Computed values

optB86b-vdW predicts that TaNbV2Al2 in No. 44 (remark: doubtful: it includes the strain energy of another functional's geometry) has a ΔH_mix relative to TaVAl (Imma) and NbVAl (Imma) of 1.239 meV/atom.